Calculated properties

At the r2SCAN level, RaZn2As2 (I4/mmm) shows a distance to the next valence band of 0.10 eV.
At the r2SCAN level, monoclinic CaWN3 (C2/m) shows a distance to the next valence band of 0.84 eV.
According to r2SCAN, SrAgAlF6 (P-31c) has a distance to the next valence band of 0.00 eV.
At the r2SCAN level, Sr5Nb4O15 (P-3m1) shows a distance to the next valence band of 0.00 eV.
According to r2SCAN, monoclinic Li6Hf2O7 (C2/c) has a distance to the next valence band of 0.01 eV.
According to r²SCAN+rVV10, AgTeS (P1) has a distance to the next valence band of 0.70 eV.
At the r2SCAN level, rhombohedral PbTiO3 (R-3c) shows a distance to the next valence band of 0.47 eV.
According to r²SCAN+rVV10, FrInP2S7 (C2) has a distance to the next valence band of 0.21 eV.
At the r2SCAN level, monoclinic SnIrTe (P2_1) shows a distance to the next valence band of 0.15 eV.
At the r2SCAN level, rhombohedral ScGaO3 (R-3) shows a distance to the next valence band of 0.06 eV.
According to r²SCAN+rVV10, monoclinic Cs2Sc2TiSe6 (C2/m) has a distance to the next valence band of 0.00 eV.
At the r²SCAN+rVV10 level, hexagonal La3AgSnSe7 (P6_3) shows a distance to the next valence band of 0.02 eV.
At the r2SCAN level, orthorhombic YSF (Pnma) shows a distance to the next valence band of 0.00 eV.
According to r²SCAN+rVV10, orthorhombic Ag3NbTe2Se2 (Cmm2) has a distance to the next valence band of 0.03 eV.
According to r2SCAN, orthorhombic Na2HgGeO4 (Pmn2_1) has a distance to the next valence band of 0.00 eV.
According to r²SCAN+rVV10, HgCdS2 (R3m) has a distance to the next valence band of 0.00 eV.
At the r2SCAN level, tetragonal Rb3Ca2Cl2F5 (I4/mmm) shows a distance to the next valence band of 0.00 eV.
At the r²SCAN+rVV10 level, triclinic (UO2)2(C2O4)(OH)2·2H2O (P-1) shows a distance to the next valence band of 0.32 eV.
At the r2SCAN level, hexagonal NaZnAsO4 (P6_3) shows a distance to the next valence band of 0.00 eV.
At the r²SCAN+rVV10 level, trigonal W3Te2Se4 (P3m1) shows a distance to the next valence band of 0.61 eV.
At the r2SCAN level, triclinic CaSn2O5 (P-1) shows a distance to the next valence band of 0.00 eV.
According to r2SCAN, RbAl(SeO4)2 (P-3) has a distance to the next valence band of 0.00 eV.
According to r2SCAN, tetragonal Ho3PON4 (I4/mcm) has a distance to the next valence band of 0.74 eV.
At the r²SCAN+rVV10 level, triclinic (C4H4N2)(C6H2O4Cl2) (P-1) shows a distance to the next valence band of 0.58 eV.